Computed values

When N diffusion along the Σ7 (21-30)[0001] symmetric tilt grain boundary in hcp Ru is calculated with RPBE (remark: the same calculation in r2SCAN missed its lab check), the E_m(N_i) along [0001] is 0.50 eV and the E_m(N_i) along [4-510] is 1.67 eV.

When N diffusion along the Σ7 (321)[-111] symmetric tilt grain boundary in fcc Ir is calculated with PBEsol (remark: the same calculation in r2SCAN missed its lab check), the E_m(N_i) along [-111] is 0.90 eV and the E_m(N_i) along [1-45] is 1.14 eV.